DFT results

When Hf2SnP (space group R3m) is calculated with r2SCAN, the Im ε_inter at ħω = 3 eV is 17 and the Im ε_inter at ħω = 5 eV is 10.

When SrPtAl4 (space group #63) is calculated with r2SCAN, the Im ε_inter at ħω = 0.5 eV is 57, the Im ε_inter at ħω = 0.75 eV is 51, the Im ε_inter at ħω = 1 eV is 40, the Im ε_inter at ħω = 1.25 eV is 33, the Im ε_inter at ħω = 1.5 eV is 27 and the Im ε_inter at ħω = 2 eV is 18.

When Mg3Pd7As4 (space group #12) is calculated with r2SCAN, the Im ε_inter at ħω = 3 eV is 10 and the Im ε_inter at ħω = 5 eV is 7.7.

We ran r2SCAN on Sr2Au4Al3Ge (space group P-4m2) and found that its Im ε_inter at ħω = 3 eV is 4.9 and its Im ε_inter at ħω = 5 eV is 5.5.

We ran r2SCAN on Hf4ZnSnC2 (space group #187) and found that its Im ε_inter at ħω = 0.5 eV is 49, its Im ε_inter at ħω = 0.75 eV is 33, its Im ε_inter at ħω = 1 eV is 35, its Im ε_inter at ħω = 1.25 eV is 34, its Im ε_inter at ħω = 1.5 eV is 21 and its Im ε_inter at ħω = 2 eV is 21.

We ran r2SCAN on Y6SeS5 (space group C2/m) and found that its Im ε_inter at ħω = 0.5 eV is 42, its Im ε_inter at ħω = 0.75 eV is 38, its Im ε_inter at ħω = 1 eV is 26, its Im ε_inter at ħω = 1.25 eV is 10, its Im ε_inter at ħω = 1.5 eV is 5.6 and its Im ε_inter at ħω = 2 eV is 2.7.

We ran r2SCAN on MoCr4Ga (space group #216) and found that its Im ε_inter at ħω = 3 eV is 26 and its Im ε_inter at ħω = 5 eV is 14.

When La2Pt6AlB (space group #107) is calculated with r2SCAN, the Im ε_inter at ħω = 0.5 eV is 22, the Im ε_inter at ħω = 0.75 eV is 36, the Im ε_inter at ħω = 1 eV is 40, the Im ε_inter at ħω = 1.25 eV is 38, the Im ε_inter at ħω = 1.5 eV is 39 and the Im ε_inter at ħω = 2 eV is 21.

We ran r2SCAN on V2ZnAl (space group #123) and found that its Im ε_inter at ħω = 3 eV is 20 and its Im ε_inter at ħω = 5 eV is 7.2.

We ran r2SCAN on MgZr4Pd5 (space group #123) and found that its Im ε_inter at ħω = 0.5 eV is 97, its Im ε_inter at ħω = 0.75 eV is 41, its Im ε_inter at ħω = 1 eV is 27, its Im ε_inter at ħω = 1.25 eV is 22, its Im ε_inter at ħω = 1.5 eV is 15 and its Im ε_inter at ħω = 2 eV is 7.8.

We ran r2SCAN on CaFeCoC2 (space group #119) and found that its Im ε_inter at ħω = 0.5 eV is 17, its Im ε_inter at ħω = 0.75 eV is 15, its Im ε_inter at ħω = 1 eV is 17, its Im ε_inter at ħω = 1.25 eV is 15, its Im ε_inter at ħω = 1.5 eV is 16 and its Im ε_inter at ħω = 2 eV is 15.

We ran r2SCAN on Pt7Ga3 (space group C2/m) and found that its Im ε_inter at ħω = 3 eV is 14 and its Im ε_inter at ħω = 5 eV is 7.5.

When Ti2PtZn2 (space group I4/mmm) is calculated with r2SCAN, the Im ε_inter at ħω = 0.5 eV is 40, the Im ε_inter at ħω = 0.75 eV is 37, the Im ε_inter at ħω = 1 eV is 37, the Im ε_inter at ħω = 1.25 eV is 28, the Im ε_inter at ħω = 1.5 eV is 21 and the Im ε_inter at ħω = 2 eV is 20.

When LaNiRhGaSn (space group #129) is calculated with r2SCAN, the Im ε_inter at ħω = 0.5 eV is 67, the Im ε_inter at ħω = 0.75 eV is 37, the Im ε_inter at ħω = 1 eV is 29, the Im ε_inter at ħω = 1.25 eV is 22, the Im ε_inter at ħω = 1.5 eV is 19 and the Im ε_inter at ħω = 2 eV is 18.

We ran r2SCAN on IrCu4Zn4 (space group #139) and found that its Im ε_inter at ħω = 0.5 eV is 86, its Im ε_inter at ħω = 0.75 eV is 38, its Im ε_inter at ħω = 1 eV is 27, its Im ε_inter at ħω = 1.25 eV is 24, its Im ε_inter at ħω = 1.5 eV is 22 and its Im ε_inter at ħω = 2 eV is 22.

We ran r2SCAN on Ag3ZnAl4 (space group #71) and found that its Im ε_inter at ħω = 0.5 eV is 46, its Im ε_inter at ħω = 0.75 eV is 41, its Im ε_inter at ħω = 1 eV is 40, its Im ε_inter at ħω = 1.25 eV is 46, its Im ε_inter at ħω = 1.5 eV is 41 and its Im ε_inter at ħω = 2 eV is 34.